First-principles data

Calculations on Ba₆Bi₁₃Se₂₆ (space group Pm) with r2SCAN+rVV10 yield an energy of formation of -0.97 eV per atom.
With r2SCAN+U, we obtain for Mg₃MnO₄ (space group Cmmm) an energy of formation of -2.76 eV per atom.
Calculations on FeNi5Al2 (space group Pbam) with r2SCAN yield an energy of formation of -0.40 eV per atom.
Calculations on trigonal HfMo2O8 (space group P-3m1) with HSE06 yield an energy of formation of -2.41 eV per atom.